Calculated properties

LiFe2B2 [I4/mmm], in the unit cell of MgFe2B2
functional: HISS
calculated E_gap: 0.0 eV